DFT results

We ran TASK on an O vacancy near the interface of amorphous HfO2 on amorphous InGa3Zn2O8 (1.4 Å into the amorphous InGa3Zn2O8 from interface 1, at a site bonded to 2 Ga + 1 Hf) (remark: one site in one model; one charge is only metastable; includes a wider rearrangement of the stack; not converged with the cell's size; a lower structure may be missing; the same calculation in HSE06 missed its lab check) and found that its Et − Ev (+2/+1), a-InGa3Zn2O8 is 3.71 eV.
When V_O + 2 H near the a-Al2O3/a-InGa3Zn2O8 interface (a-Al2O3 side of interface 2, d = 0.4 Å) is calculated with HISS (remark: one site in one model; one charge is only metastable; includes a wider rearrangement of the stack; the same calculation in HSE06 missed its lab check), the Et − Ev (+2/+1), a-InGa3Zn2O8 is 6.71 eV and the Et − Ev (+2/0), a-InGa3Zn2O8 is 4.13 eV.